| formula | symmetry | method | field gradient Vzz (Sr) [×10²¹ V/m²] | field gradient's asymmetry (Sr) | quadrupole coupling size (Sr) [MHz] | highest NQR line (Sr) [MHz] | field gradient Vzz (Al) [×10²¹ V/m²] | field gradient's asymmetry (Al) |
|---|---|---|---|---|---|---|---|---|
| Sr2Au4AlGe3 | P-4m2 | r2SCAN | 1.69 | 0.94 | 12.5 | 1.92 | -1.77 | 0.00 |